Compound  Space group  Case  experiment  Method  Remark  Result
W₂Rh₂CuAl₃ intermetallic  P4mm, tetragonal  -  -  HSE  -  computed band gap 0.0 eV
SrHgSn intermetallic  P6₃mc, hexagonal  [0001] axis strained uniaxially by +1%  -  r²SCAN  -  DOS within ~0.2 eV of EF 0.143 states/eV per atom; strain energy per atom 0.128 meV/atom; axial stress under uniaxial loading (tensile positive) 0.143 GPa
SnHfO3  R3m  -  -  HSE  -  computed band gap 3.7 eV
KIF₂  P6₃/mmc, hexagonal  ε_biax = +1.5% in the (101̄0) plane  -  r²SCAN  -  minimum optical phonon frequency ω_min at the Γ point (imaginary modes negative) -32.68 cm⁻¹
VGa intermetallic  Cmcm, orthorhombic  -  VGa (phase not stated): band gap = 0 eV (a metal, no gap)  vdW-DF3-opt2  -  computed band gap 0.0 eV
SrMgPCl  P3m1, trigonal  -  -  LDA  -  minimum optical phonon frequency ω_min at the Γ point (imaginary modes negative) 130.7 cm⁻¹
ordered Ge₀.₅Sn₀.₅S₀.₇₅Se₀.₂₅  R3m, rhombohedral  applied [11̄00]–[0001] shear of +3.38%  -  r²SCAN  doubtful: it relaxed to a cell whose proportions differ from the given one's by over 8%  computed Eg^dir 0.245 eV
Ba5SrB2P2O6  P-6m2  -  -  r2SCAN+D3(BJ)  -  electron effective mass m* 0.93 m₀
Al6PAs2Sb3  P3m1  +0.75% biaxial strain in the (0001) plane  -  GGA-PBEsol  without LO-TO splitting  highest optical phonon frequency at Γ 414 cm⁻¹
LaHgAsO  P4/nmm, tetragonal  -  -  MACE-MPA-0 (machine-learned potential)  without LO-TO splitting  highest optical phonon frequency at Γ 349 cm⁻¹
half-Heusler HfPtGe  -  -  -  SCAN  -  electron effective mass m* 1.00 m₀
IrNi₂ZnB (iridium nickel zinc boride)  P4/mmm, tetragonal  -  -  r²SCAN  -  E_form -0.2 eV/atom
ordered CaMg₀.₅Cd₁.₅Sb₂  Cm, monoclinic  -  -  GGA-PBEsol  -  average volume per atom 28 Å³/atom
CdPbGePAs  P1, triclinic  -  -  r²SCAN  -  DOS within ~0.4 eV of EF 0.100 states/eV per atom; highest phonon frequency at q = 0 for the cell used in the calculation 311.7 cm⁻¹
Cd5SSeTe3  R3m  +1.6% uniaxial strain along [0001]  -  GGA-PBEsol  -  strain energy per atom 1.381 meV/atom; axial stress under uniaxial loading (tensile positive) 0.901 GPa
MoPtZn intermetallic  P4mm, tetragonal  -  -  GGA-PBEsol  -  elastic modulus C33 242.5 GPa; elastic modulus C44 106.3 GPa; Drude plasma energy ħω_p averaged over directions 5.369 eV; unscreened plasma energy in the basal plane 5.767 eV; intraband plasma energy for polarisation parallel to the c axis 4.467 eV; (ρλ)_avg over directions 10.57 10⁻¹⁶ Ω m²